DFT results

When B on Si's site next to S on C's site in 4H-SiC in P63mc (4H polytype, charge 0, spin 1/2, on the hexagonal site of C and the hexagonal site of Si, about Cs symmetry, nucleus: C with 4 Si at 1.84 to 1.89 Å, 1.84 Å from the atom with the most spin) is calculated with r2SCAN on HSE06 geometries (remark: the cell is far too small for this state; sensitive to the k-mesh; rough, as it's sensitive to the k-mesh; in a test radical the isotropic part was over 25% off the all-electron value), the A_iso(¹³C) is 39.7 MHz and the dipolar ¹³C hyperfine coupling constant T (A∥ = a_iso + 2T) is -0.59 MHz. When the Be-Mg pair (Be(C)–Mg(C)) in cubic C (carbon) in Fd-3m, No. 227 (charge 0, spin 1, about C3v symmetry, nucleus: C with 4 C at 1.53 to 1.54 Å, 2.39 Å from the atom with the most spin, mean of 6 alike) is calculated with PBEsol on HSE06 geometries, the A_iso(¹³C) is 10.1 MHz, the dipolar ¹³C hyperfine coupling constant T (A∥ = a_iso + 2T) is 2.24 MHz and the spin-up minus spin-down electron count in the atom's Voronoi cell is 0.033 electrons.